Computed values

[PET-OMAD-S (machine-learned potential)] WTeSe, sheet, on the lattice of WTeS: frequency of the lowest Γ-point optical mode (negative values denote imaginary frequencies) = 85.83 1/cm